Calculated properties

LiLaMo2O8 (No. 5) | r2SCAN | formation energy -2.61 eV/atom
arsenopyrite-type RuSbTe (P21/c) | r2SCAN | formation energy -0.36 eV/atom
KAlO2 (I-42d) | r2SCAN | formation energy -2.81 eV/atom [lab value: KAlO2 (Pbca): formation enthalpy -1141 kJ/mol (298 K)]
Ce2(CN2)N2 (No. 12), nonmagnetic calculation | r2SCAN+rVV10 | formation energy -1.20 eV/atom